At the r2SCAN+rVV10 level, As substituting for Cu in L12 PdCu3 (Pm-3m) (1 in 24) (remark: doubtful: it includes the strain energy of another functional's geometry) shows a substitutional energy of -0.41 eV.
At the r2SCAN meta-GGA level, Mg-site Ir in chalcopyrite magnesium silicon phosphide (I4̄2d) (substituted fraction x = 1/10) shows a net magnetic moment of the simulation cell (spin only) of 0.999 μB and a maximum local spin moment of 0.394 μB.
According to DD-RSH-CAM, Se-site Te in Ga₂CuLiSe₄ (I4̄2m) (2.78% Te doping) has a computed width of the largest electronic gap close to EF of 1.994 eV and a computed energy separation between the highest filled and lowest empty states of 1.994 eV.
According to DFT-LDA, a two-dimensional structure of SnGeSe₂ has a VBM depth below vacuum of 4.52 eV.
At the HSE06 hybrid DFT level, a neutral vacancy on the W sublattice (site 4 of 4) in MoW₄TaN₆ (P3m1) (48-atom supercell, referenced to the pure elements) (remark: doubtful: it includes the strain energy of another functional's geometry) shows an energy of formation of 0.40 eV.
According to r2SCAN meta-GGA, Sn substituting for V in VIr3 (Pm-3m) (1 in 8) has a lattice parameter a of 3.827 Å, a mean dopant-site bond length (CN = 12) of 2.779 Å and a relative change in volume per atom of 1.422 %.
According to GGA-PBEsol, Cd₂Na₂AsP (P4̄m2) has a ρ of 4.728 g/cm3, a ⟨dNN⟩ of 2.767 Å, an avg. distance from As to its 8 NNs of 2.798 Å and an avg. distance from P to its 8 NNs of 2.762 Å.
At the AM05 level, In₂Mg₂Ca₂Ba (112̄0) (R3̄m) (10.2 Å slab) (remark: doubtful: it includes the strain energy of another functional's geometry) shows a surface energy per unit area of 0.76 J/m^2.